Calculations on the reaction GeH3C4H9(g) → GeH2C4H9* + H* (dissociative adsorption) at two bonded surface atoms (bare Si and bare Si) on otherwise H-passivated Si(110) surface (A = 1.25 nm² per surface cell) with r2SCAN+rVV10 (remark: other bonds change too; the product isn't quite the equation's) yield a difference in zero-point energy between the product and the separated reactants (product minus reactants) of -0.02 eV.